Simulation summary

transition state for formation of W(SiH₃)(CH₃)₅ and SiH₃CH₃ from W(CH₃)₆ and Si₂H₆ by homogeneous vapor-phase silylation, singlet path / ωB97X-D3(BJ) / Si-C distance (forming bond) 2.22 Å / Si-C Mayer bond order (forming bond) 0.51